| crystal | case | functional | remark | result |
|---|---|---|---|---|
| bare amorphous HfO2 | butanethiol adsorbed, 1.19 nm² cell | transition-state theory on HSE06-D3(BJ)//r2SCAN+rVV10 | not checked against measurements; one patch of a glass that a learned potential made | Arrhenius activation energy of molecular desorption (250 °C) 1.72 eV; log10 of the rate constant of molecular desorption in s⁻¹ (150 °C) -2.3; log10 of the rate constant of molecular desorption in s⁻¹ (250 °C) 1.7; log10 of the rate constant of molecular desorption in s⁻¹ (350 °C) 4.3; log10 of the rate constant of molecular desorption in s⁻¹ (450 °C) 6.2 |
| amorphous Al2O3 with 7.2 OH per nm² | bis(cyclopentadienyl)dihydridomolybdenum adsorbed on a full inhibitor layer of (dimethylamino)trimethylsilane (bound by SiMe3(NMe2) + H* → SiC3H9* + C2H7N; 2.7 per nm²), 1.11 nm² cell | transition-state theory on HSE06-D3(BJ)//r2SCAN+rVV10 | not checked against measurements; one patch of a glass that a learned potential made; the slab has a lower form; with estimated vibrations | Arrhenius activation energy of molecular desorption (250 °C) 0.63 eV; log10 of the rate constant of molecular desorption in s⁻¹ (150 °C) 9.6; log10 of the rate constant of molecular desorption in s⁻¹ (250 °C) 11.0; log10 of the rate constant of molecular desorption in s⁻¹ (350 °C) 12.0 |